Task: estimate the r2SCAN result for Sb substituting for S in chalcopyrite LiInS2 in I-42d (25% Sb).
Answer: total spin magnetic moment of the cell 1 μB and maximum local spin moment 0.340 μB

Q: What does r2SCAN+rVV10 give for Zn at the Ga position in a sheet of GaAlO3 (1 in 7)?
A: The total spin magnetic moment of the cell is 1 μB and the maximum local spin moment is 0.126 μB.